* adsorbed CHICO on Ru(0001): r²SCAN+rVV10//rev-vdW-DF2 (remark: the same calculation in rev-vdW-DF2 missed its lab check; some starts fell apart, so it may be short-lived) adsorption energy (negative if bound) -3.69 eV, formation energy (against H2O(g), CH4(g), HI(g) and H2(g)) 1.44 eV
* SiH(NMe2)3 adsorbed on Si(110), with one H on each top Si atom, adsorbed as the whole molecule, 0.80 per square nanometre: rev-vdW-DF2//r²SCAN+rVV10 (remark: not checked against measurements) adsorption energy (negative if bound) -0.51 eV
* MoO2Br2 on Mo(110) with 5.3 preadsorbed Br atoms per nm², slab area 1.12 × 10⁻¹⁴ cm² per cell: optB88-vdW//rev-vdW-DF2 (remark: the same calculation in rev-vdW-DF2 missed its lab check on clean surfaces; the layer rearranges into a higher form than its reference, and a lower one may exist) adsorption energy (negative if bound) -3.52 eV
* HCl on a β-Si3N4(10-10) substrate with NH2 and NH areal densities of 4.5 and 4.5 nm⁻², respectively, adsorbed as the whole molecule, 0.76 per square nanometre: RPBE-D3//r²SCAN+rVV10 (remark: not checked against measurements; at best metastable, as a reacted form is lower in r2SCAN+rVV10) adsorption energy (negative if bound) -0.22 eV
* CO on α-cristobalite SiO2(101) with 4.9 F/nm², adsorbed as the whole molecule, 0.61 per square nanometre: RPBE-D3//r²SCAN+rVV10 (remark: not checked against measurements) adsorption energy (negative if bound) -0.15 eV
* AlEt3 adsorbed on bare NiAl(110), adsorbed as the whole molecule, 1.08 per square nanometre: rev-vdW-DF2 (remark: the same calculation in r2SCAN+rVV10 missed its lab check; counts from the monomer, though the vapour can be largely dimers) adsorption energy (negative if bound) -1.19 eV
* CH4 adsorbed on hydroxylated monoclinic HfO2(-111) with 2.3 × 10¹⁴ terminal and 2.3 × 10¹⁴ bridging OH per cm², adsorbed as the whole molecule, 0.76 per square nanometre: RPA+rSE@PBEsol//r²SCAN+rVV10 (remark: not checked against measurements) adsorption energy (negative if bound) -0.27 eV
* clean monoclinic ZrO2(001) substrate after AlCl3 adsorption, adsorbed as the whole molecule, 0.93 per square nanometre: r²SCAN+rVV10 (remark: not checked against measurements; counts from the monomer, though the vapour can be largely dimers; the surface is metastable, as it has a lower form; at best metastable, as a reacted form is lower in r2SCAN+rVV10) adsorption energy (negative if bound) -3.66 eV
* EtCOOH adsorbed on hydroxylated α-Al2O3(0001), with 15.3 bridging OH per nm², adsorbed as the whole molecule, 0.73 per square nanometre: HSE06-D3//r²SCAN+rVV10 (remark: not checked against measurements) adsorption energy (negative if bound) -1.03 eV
* CoCp(CO)2 adsorbed on Co(0001): RPBE//rev-vdW-DF2 (remark: the same calculation in rev-vdW-DF2 missed its lab check) adsorption energy (negative if bound) -0.46 eV, formation energy (against Co(s), CH4(g), H2O(g) and H2(g)) 9.99 eV
* dicobalt hexacarbonyl tert-butylacetylene adsorbed on AlN(0001), with NH2 on three in four of the top Al atoms and NH3 on the rest, adsorbed as the whole molecule, 1.00 per square nanometre: r²SCAN+rVV10 (remark: not checked against measurements; the slab has an unscreened polarization field) adsorption energy (negative if bound) -0.95 eV
* PH3 adsorbed on Al-terminated RuAl(100): r²SCAN+rVV10//rev-vdW-DF2 (remark: the same calculation in rev-vdW-DF2 missed its lab check) adsorption energy (negative if bound) -0.79 eV
* adsorbed Ir(CH2CHCH2)3 on Ir(111): r²SCAN+rVV10//rev-vdW-DF2 (remark: the same calculation in rev-vdW-DF2 missed its lab check) adsorption energy (negative if bound) -1.71 eV, formation energy (against Ir(s), CH4(g) and H2(g)) 10.11 eV
* Cl/monolayer WS2 (freestanding), adsorbate surface density 0.72 × 10¹⁸ m⁻²: ωB97M-V//r²SCAN+rVV10 (remark: not checked against measurements) adsorption energy (negative if bound) -0.44 eV, adsorption energy (against half a free Cl2 molecule) 0.81 eV
* EtCpH/Rh(111), EtCpH: 1-ethylcyclopentadiene: RPBE//rev-vdW-DF2 (remark: the same calculation in rev-vdW-DF2 missed its lab check) adsorption energy (negative if bound) -0.50 eV, formation energy (against CH4(g) and H2(g)) 7.44 eV
* Hf(NMe2)4 adsorbed on bare TiN(100), coverage 0.86 per nm², intact: rev-vdW-DF2 (remark: the same calculation in r2SCAN+rVV10 missed its lab check) adsorption energy (negative if bound) -2.52 eV